First-principles data

compound, case, theory, remark, result
"slab model of the orthorhombic Pca21 Hf₀.₅Zr₀.₅O₂ (111) surface (free-standing, 6 cation layers)", "P ∥ c, alternating Hf/Zr planes, unpassivated", PBEsol in Quantum ESPRESSO on r2SCAN+rVV10 geometries, not checked against measurements; includes the effect of the field from its faces' net charge, "surface excess energy per unit area relative to the parent crystal, averaged over both sides 1.386 J m⁻²"
isolated HfO₂(111) slab of 5 cation planes constructed from the rhombohedral R3 phase, "indexed to lattice parameters 5.1, 5.1 and 5.1 Å, clean slab, sides designated by its bulk-truncated polarization", one-shot HSE06 on r2SCAN+rVV10 orbitals and geometries, "not checked against measurements; the film left that phase as it relaxed, and what it became depends on the search", "surface excess energy per unit area relative to the parent crystal, averaged over both sides 0.873 J m⁻²; energy with respect to the bulk monoclinic (P21/c) phase 451.2 meV per cation"
a free-standing (111) film of 5 cation layers cut from cubic P-43m ZrO2, with 2 × (O replaced by NH) on each face per 45 Å² cell, r2SCAN on r2SCAN+rVV10 geometries, "not checked against measurements; the film left that phase as it relaxed, and what it became depends on the search", "area-normalized excess energy ΔE/2A (average of both faces, relative to the crystal and free NH₃ and H₂O at 0 K) 1.861 J m⁻²; E_rel w.r.t. bulk monoclinic P21/c, NH₃(g) and H₂O(g) at 0 K 636.3 meV per cation"